{"formula": "KMgP7", "sg": "P212121", "xc": "r²SCAN", "heat of formation [eV per atom]": -0.37}
{"formula": "Be9Sb2SiTe8", "sg": "Pmm2", "xc": "r2SCAN+rVV10", "κL along the highest-κ direction at 300 K (r2SCAN, BTE) [W m-1 K-1]": 43.71, "ΔκL/κL from natural to isotopically pure composition (r2SCAN+vdW, 300 K) [%]": 35.9}
{"formula": "LiIn3AlP3TeS", "sg": "Imm2", "case": "(011) surface", "xc": "r2SCAN+rVV10", "γ_surf [J/m2]": 0.72}
{"formula": "LaAsO", "sg": "Cmcm", "xc": "Meep, on r2SCAN", "image contrast of the mask's dense lines [%]": 96.8, "two-pitch best-focus delta of the mask [nm]": 5.9}
{"formula": "Be2TeSe", "sg": "I-42d", "xc": "HSE06", "theoretical VBM–CBM gap [eV]": 2.93}
{"formula": "TiV2N3", "sg": "R-3m", "xc": "r²SCAN", "modulus of elasticity in shear [GPa]": 182, "E [GPa]": 459}
{"formula": "HgCd2ZnSb4", "sg": "P21", "case": "temperature: 300", "xc": "derived from AMSET without the carriers' screening of phonons (r2SCAN's bands fitted to HSE06's, with spin-orbit coupling), and from the phonons' Boltzmann equation (r2SCAN)", "peak p-type ZT at 600 K with the lattice thermal conductivity scaled from 300 K": 1.57}
{"formula": "SiS2", "sg": "I41/acd", "xc": "HSE06", "theoretical VBM–CBM gap [eV]": 3.50}
{"formula": "BiCu2O4", "sg": "C2/c", "xc": "r2SCAN+U", "magnetic moment per atom [μB/atom]": 0.00}
{"formula": "NiCr2O7", "sg": "P21/c", "xc": "r2SCAN+U", "largest local moment [μB]": 1.68, "saturation magnetization [T]": 0.00, "lowest energy among non-FM spin configurations, referenced to FM [meV per magnetic atom]": -4}
{"formula": "monoclinic WO3", "sg": "P21/c", "case": "temperature: 300", "xc": "r2SCAN+U", "r2SCAN+U Boltzmann-transport lattice thermal conductivity κl along the highest-κ direction at 300 K [W m-1 K-1]": 9.78, "κl,avg (300 K, isotopically pure, BTE, r²SCAN+U) [W m-1 K-1]": 6.98, "r2SCAN+U BTE 4ph share of heat-carrying phonon scattering at T = 300 K [%]": 7.8, "MFP above which phonons contribute half of κL at 300 K from the Boltzmann transport equation with r²SCAN+U [nm]": 14.2, "a-axis lattice thermal conductivity κ_lat at 300 K (r2SCAN+U, phonon BTE) [W m-1 K-1]": 9.78, "b-axis κL at 300 K from the phonon BTE with r2SCAN+U [W m-1 K-1]": 5.68}
{"formula": "LiHoMgWN4", "sg": "Pc", "xc": "r²SCAN", "maximum electromechanical coupling coefficient k_t² [%]": 38.0, "highest longitudinal piezoelectric charge constant [pC/N]": 153.0, "maximum longitudinal piezoelectric stress coefficient [C/m²]": 2.52, "largest thin-film transverse piezoelectric coefficient e31,f [C/m²]": 3.81, "maximum longitudinal piezoelectric voltage coefficient [mV m/N]": 282.4, "maximum energy harvesting figure of merit e31,f²/ε [GPa]": 59.2}
{"formula": "Ca2AgNi2V2O8(AsO4)", "sg": "I41/acd", "xc": "Boltzmann equation in r2SCAN+U", "off-diagonal share of the phonon thermal conductivity at 300 K (Hubbard-corrected r2SCAN) [%]": 26, "r2SCAN+U average phonon linewidth-to-frequency ratio at 300 K [%]": 2.1}
{"formula": "PdO2", "sg": "P-3m1", "xc": "DD-r2SCANH with spin-orbit coupling", "bandgap difference (lowest direct − fundamental, DD-r2SCANH) [eV]": 0.49}
{"formula": "BaTa4O6", "sg": "P4/mmm", "xc": "r²SCAN", "magnetic moment per atom [μB/atom]": 0.00}
{"formula": "Mg2Rh3B2", "sg": "Cmmm", "xc": "r²SCAN", "heat of formation [eV per atom]": -0.37}
{"formula": "ZnGa3Al4", "sg": "P4/mmm", "xc": "r²SCAN", "heat of formation [eV per atom]": 0.09}
{"formula": "CeTa3S6", "sg": "P6322", "xc": "HSE06", "theoretical VBM–CBM gap [eV]": 1.13}
{"formula": "LiAgSb", "sg": "F-43m", "xc": "r²SCAN", "electrical resistivity due to phonon scattering at 300 K in the direction of highest conductivity, calculated with r²SCAN [μΩ-cm]": 12.88, "resistivity anisotropy ρ_max/ρ_min (r2SCAN)": 1.00, "ρph(77 K) from Ziman's formula with r2SCAN [μΩ-cm]": 2.42, "phonon-limited temperature coefficient of resistivity α (r2SCAN, 300 K) [% per K]": 0.354, "Drude mean free time of electrons at 300 K from the r2SCAN functional [fs]": 10.1, "Drude plasma frequency calculated with r2SCAN [eV]": 6.15}
{"formula": "Nd4SbTe3", "sg": "Pm-3m", "xc": "r2SCAN+rVV10", "heat of formation [eV per atom]": -1.65}
{"formula": "kyanite-type Al2GeO5", "sg": "P-1", "xc": "HSE06", "heat of formation [eV per atom]": -2.62}
{"formula": "TiGeSi", "sg": "Fdd2", "xc": "r²SCAN", "magnetic moment per atom [μB/atom]": 0.00}
{"formula": "CsSnH3 (13-41)", "sg": "R3m", "xc": "r2SCAN+rVV10", "remark": "perhaps lowered by a distortion", "γ_surf [J/m2]": 0.18}
{"formula": "Ga7N6", "sg": "R3m", "xc": "r²SCAN", "heat of formation [eV per atom]": -0.57}
{"formula": "Al2Sn3F12", "sg": "R3c", "xc": "r²SCAN", "V/N [Å³ per atom]": 15.1}
{"formula": "Al3CrO6 (2-1-13)", "sg": "R3", "xc": "r²SCAN", "γ_surf [J/m2]": 2.11}
{"formula": "RhSn", "sg": "P-62m", "case": "(11-21) surface", "xc": "PBEsol", "γ_surf [J/m2]": 1.57}
{"formula": "InSiTe3 (10-17)", "sg": "R-3", "xc": "r2SCAN+rVV10", "γ_surf [J/m2]": 0.26}
{"formula": "PdPt2P6", "sg": "Pbca", "xc": "HSE06", "theoretical minimum direct band gap [eV]": 1.34}
{"formula": "Ta3As2", "sg": "I4/mmm", "xc": "r2SCAN+rVV10", "magnetic moment per atom [μB/atom]": 0.00}
{"formula": "In2C3Te3", "sg": "P3m1", "case": "temperature: 300", "xc": "Boltzmann equation in r2SCAN+rVV10", "mean phonon Γ/ω at 300 K (r2SCAN BTE) [%]": 2.81, "off-diagonal fraction κOD/κL at 300 K (BTE, r2SCAN) [%]": 1.48}
{"formula": "CdIn2S4", "sg": "Fd-3m", "xc": "TASK", "theoretical Eg,dir^TASK − Eg,fund^TASK [eV]": 0.14}